compound & case & functional & remark & Gibbs free energy barrier at 25 °C (largest rise from the reactants or any preceding minimum) [kJ/mol] & base-10 logarithm of the per-bond Eyring rate in s⁻¹ at 25 °C and an etchant concentration of 1 mol L⁻¹ \\
\hline
aqueous-phase silicon–nitrogen bond hydrolysis assisted by NH3 in silicon nitride modeled as the Si(NH2)3-N(SiH3)2 cluster & 3 further explicit waters, etchant at 1 mol/L, associative path & r2SCAN-D4/SMD//B3LYP-D4 & this method missed its lab check; ωB97M-V's Si-N barriers are far below those from measured etch rates & 58.8 & 2.5 \\